ordered CuIn0.5Al0.5S0.5Se1.5 (No. 1)
functional: WC
hole effective mass (harmonic mean over directions): 0.253 m_0

BaMgHg2Al2 (No. 164)
functional: BEEF-vdW
density of states N(E) averaged over approximately EF ± 0.2 eV: 0.451 states/eV per atom

Li2SiTe3 (Cc)
functional: r2SCAN
theoretical density: 3.943 g/cm³
average nearest-neighbor distance: 2.574 Å
a: 7.444 Å
unit cell dimension b: 13.63 Å
c-axis length: 7.248 Å
angle β between the conventional lattice vectors a and c: 103.4 deg

ordered Cd0.5Zn0.5Se0.5Te0.5 (No. 24), pressure: 4 GPa
functional: HSE06
calculated minimum direct energy gap: 1.755 eV

SiC (No. 8), pressure: 3 GPa
functional: HSE06
density of states N(E) averaged over approximately EF ± 0.2 eV: 0.123 states/eV per atom

AcSCl (No. 216), biaxially strained by +0.5% in the (111) plane
functional: HSE12
calculated band-gap energy: 5.08 eV

CaZrPbO5 (No. 2)
functional: r2SCAN
ε∞ (isotropic average): 4.759
polarization-averaged long-wavelength refractive index: 2.182

NbPd2 (No. 71), pressure: 6 GPa
functional: PBEsol
remark: without LO-TO splitting
highest phonon wavenumber at q = 0 (without LO–TO splitting): 211 1/cm

α-Sr2VO4 (I4/mmm), +2% biaxial strain in the (001) plane
functional: r2SCAN
net spin moment: 0.14 μB per atom

chalcopyrite CdGeAs2
functional: r2SCAN
volume per atom: 25.3 Å^3/atom

NbNiAs (No. 189)
functional: PBEsol
heat of formation: -0.56 eV per atom

ZnIn2Se4 (No. 111)
functional: vdW-DF3-opt1
calculated band-gap energy: 0.82 eV
observed: ZnIn2Se4 (defect chalcopyrite, I-4): band gap = 1.82 eV (298 K)

Ba4Hf3O10 (No. 139)
functional: PBEsol
min. optical phonon freq. at Γ (imag. as negative): 50.07 1/cm
ε∞ (isotropic average): 4.620
polarization-averaged long-wavelength refractive index: 2.149
refractive index difference ne − no: 0.009

ordered PbSe0.8Te0.2 (No. 166)
functional: HSE06
min. optical phonon freq. at Γ (imag. as negative): 20.93 1/cm

D023 Pd3In, uniaxial strain ∥ [001]: -1%
functional: r2SCAN
remark: without LO-TO splitting
highest phonon wavenumber at q = 0 (without LO–TO splitting): 202 1/cm

ordered W0.5Mo1.5Nb (No. 65)
functional: PET-OMat-S (machine-learned potential)
min. optical phonon freq. at Γ (imag. as negative): 62.30 1/cm

B3PAsSb (Imm2), at 9 GPa
functional: PBEsol
volume per atom: 13.4 Å^3/atom

EuPdGe3 (I4mm)
functional: r2SCAN
remark: without LO-TO splitting
highest phonon wavenumber at q = 0 (without LO–TO splitting): 224 1/cm

In2Al5P3Bi4 (No. 160)
functional: LDA
heat of formation: -0.05 eV per atom

BaLa2TiO6 (No. 146)
functional: r2SCAN
total (electronic + ionic) dielectric constant: 26.1

Cs2AgAuTe2 (No. 187), uniaxial strain ∥ [0001]: +1%
functional: r2SCAN
strain energy Es: 0.358 meV per atom
σ (uniaxial, tension positive): 0.307 GPa

SrYLiSe3 (Cmcm)
functional: HSE06
remark: without LO-TO splitting
highest phonon wavenumber at q = 0 (without LO–TO splitting): 411 1/cm

MgZrIrAl (F-43m), on the lattice of MgZrIrIn
functional: CAM-B3LYP
min. optical phonon freq. at Γ (imag. as negative): 120.8 1/cm

BaTiP2S8 (No. 147), biaxially strained by +3% in the (0001) plane
functional: DD-RSH-CAM
calculated band-gap energy: 1.79 eV

Hf2Zr2C (No. 164)
functional: r2SCAN
remark: without LO-TO splitting
highest phonon wavenumber at q = 0 (without LO–TO splitting): 561 1/cm

vacancy-ordered double perovskite Cs2SnBr6
functional: PBEsol
calculated minimum direct energy gap: 1.262 eV

BaZnSn (Cmcm)
functional: r2SCAN+SOC
density of states N(E) averaged over approximately EF ± 0.4 eV: 0.289 states/eV per atom

CrIrS (No. 63)
functional: r2SCAN+D3(BJ)
volume per atom: 16.2 Å^3/atom

ordered Cd0.5Hg0.25Mg0.25Se (No. 25)
functional: MS-B86bl
volume per atom: 29.0 Å^3/atom

YLaAl2O6 (No. 148)
functional: DD-RSH-CAM
calculated band-gap energy: 7.28 eV

Nb2CuSi2 (No. 71)
functional: PBEsol
volume per atom: 14.3 Å^3/atom

V2Cr3 (I4/mmm), +1% biaxial strain in the (110) plane
functional: PBEsol
min. optical phonon freq. at Γ (imag. as negative): 131.7 1/cm